DFT results

SnS-type Janus monolayer SnGeTe2 having Ge–Te atoms on the top face and Sn–Te atoms on the bottom face, structure relaxed starting from a polar configuration by HSE06 on r2SCAN+rVV10 geometries (remark: not checked against measurements) -> calculated energy band gap 1.18 eV
layered hexagonal AlN co-doped with 16.7 cat% B and 16.7 cat% Lu, held flat, relaxed lattice parameters and positions (zero stress), one Al32B8Lu8N48 SQS, no configurational averaging by PBEsol (remark: the same calculation in HSE06 missed its lab check) -> calculated energy band gap (counting any defect levels) 2.25 eV
Mg-doped polar orthorhombic (Pca2_1) Hf0.5Zr0.5O2 with Mg on 3.12% of cation sites, compensating vacancies on 1.56% and uncompensated vacancies on 1.56% of the O sites, no applied stress, one quasirandom Zr16Hf15MgO62 supercell, single-domain homogeneous reversal by way of the T phase (P4_2/nmc) by HSE06 on r2SCAN+rVV10 geometries -> calculated energy band gap (at the transition state) 2.32 eV